Computed values

Task: estimate the WC result for rock-salt lithium bromide (remark: doubtful: it includes the strain energy of another functional's geometry).
Answer: energy relative to the wurtzite structure -18.75 meV/atom